First-principles data

Task: estimate the r²SCAN+rVV10//rev-vdW-DF2 result for MoO2I adsorbed on Mo(321) (remark: the same calculation in rev-vdW-DF2 missed its lab check; some starts fell apart, so it may be short-lived).
Answer: energy of adsorption (negative = exothermic) -7.42 eV and formation energy taking Mo(s), HI(g), H2O(g) and H2(g) as the reference states -5.52 eV